DFT results

r²SCAN gives K2SnI6 (P21/c) (remark: doubtful) a hole eff. mass (directional harmonic avg.) of 2.393 m0.
HSE predicts that Ag2Al2S3O (C2) has a hole eff. mass (directional harmonic avg.) of 1.628 m0.
HSE gives Ba4ZrTa2RuO12 (R-3m) (remark: doubtful) a hole eff. mass (directional harmonic avg.) of 6.870 m0.
rev-vdW-DF2 predicts that W3S5Te (Cm) has a hole eff. mass (directional harmonic avg.) of 0.845 m0.
GGA-PBEsol gives Rb2PbSnGeSe4 (Cm) (remark: doubtful: two programs disagree under PBEsol) a hole eff. mass (directional harmonic avg.) of 0.334 m0.
HSE predicts that RbLiZnS2 (I-4m2) (remark: doubtful) has a hole eff. mass (directional harmonic avg.) of 0.860 m0.
r2SCAN+D3(BJ) predicts that a 2D sheet of NbSe2IBr (P-1) (4 layers) (remark: doubtful) has a hole eff. mass (directional harmonic avg.) of 2.204 m0.
r²SCAN gives Sc2Se2Te (Immm) a hole eff. mass (directional harmonic avg.) of 0.256 m0.